Calculated properties

Task: estimate the r2SCAN+rVV10 on r2SCAN geometries result for an extra Pt atom in amorphous Si2N2O (charge +2, Fermi level at mid-gap, mean over cells' lowest sites) (remark: not checked against measurements; a learned potential made the glass; the guest binds to a flaw of the glass in some cells).
Answer: solution energy referenced to bulk Pt 5.00 eV and solution energy relative to a free Pt atom -1.11 eV

Task: estimate the DFT-LDA result for Ce-doped m-Hf0.5Zr0.5O2 (P21/c), 12.5 cat% Ce (epitaxially strained to the (111) plane of the polar phase at +2% biaxial strain, in its own lowest-energy orientation, single Hf14Zr14Ce4O64 SQS) (remark: not checked against measurements).
Answer: energy referenced to the polar Pca21 film 4.0 meV per formula unit

Q: What does HSE06 hybrid DFT give for the point defect P_i in ordered AlSb0.125As0.875 in F-43m (chemically ordered alloy) (remark: a lower state may be missing; a charge may not be stable; this method missed its lab check on levels)?
A: The zero-phonon line (ZPL) for electron capture at q = +1 is 0.85 eV and the Franck-Condon shift dFC for capture of an electron by a center of charge +1 is 0.92 eV.

Q: What does r2SCAN ΔSCF on r2SCAN+rVV10 geometries give for a C atom (bonded to 3 H and O; one of 3 alike) of intact adsorbed Si(nPr)(OMe)3 on hydroxylated anatase TiO2(001), with 4.7 terminal OH per nm² (coverage 0.78 per nm²) (remark: its lab check passed, but had no case like this; the real surface's full reconstruction is left out)?
A: The C 1s binding energy (referenced to the vacuum level of the adsorbate-free surface, calibrated to one measured line) is 291.97 eV.

Q: What does PBEsol on HSE06 geometries give for Ga on Hf's site next to N on O's site in HfZrO4 in Pc (polar orthorhombic phase, Hf and Zr in alternate (001) planes, charge +3, spin 1/2, on the O site with 1 Hf and 2 Zr at a mean 2.11 Å, about C1 symmetry, nucleus: Hf with 7 O at 2.09 to 2.27 Å, 2.98 Å from the atom with the most spin)?
A: The net spin within the atom's Voronoi cell is 0.008 electrons.

Q: What does r2SCAN+rVV10 give for the band of the Si-O stretch of OH bonded to Si (mixed with the bend of OH bonded to Si; motion of the slab's own bonds; the lower in wavenumber of 2 such; 2 modes per cell) at the reacting site before the step O-H* + Hf(NMe2)4 → O-Hf(NMe2)3* + HNMe2 on Si0.5Ge0.5(100) with OH bonded to each dimer's Si and H bonded to its Ge, alternating from side to side along the dimer row (1.2 nm² surface cell) (remark: not checked against measurements; one random arrangement of the alloy)?
A: The surface-normal component of the infrared intensity per cell is 160 km/mol.

Q: What does DFT (PBEsol) give for the band of the symmetric B-Cl stretch of Cl bonded to B (mixed with the Si-B stretch of B bonded to two Cl and Si; the higher in wavenumber of 2 such; one mode per cell) at the reacting site after the step Si-H* + BCl3 → Si-BCl2* + HCl on dimerized Si(100) slab (2×1 reconstruction, one terminal H per dimer atom) (1.2 nm² surface cell) (remark: not checked against measurements; the product may have lower forms; rough, from few k-points)?
A: The in-plane IR intensity per cell (x + y) is 140 km/mol.

Q: What does DD-PBE0 on HSE06 geometries give for the P_Si–F_i complex in 4H-SiC (4H polytype, charge +1, spin 1/2, on the quasi-cubic site of Si, about C1 symmetry, nucleus: P with 4 C at 1.77 to 1.84 Å, part of the defect, 1.77 Å from the atom with the most spin) (remark: this charge is never the stable one; the isotropic part lacks core polarization)?
A: The isotropic ³¹P hyperfine coupling constant is -17.2 MHz and the dipolar ³¹P hyperfine coupling T (A∥ = A_iso + 2T) is -2.89 MHz.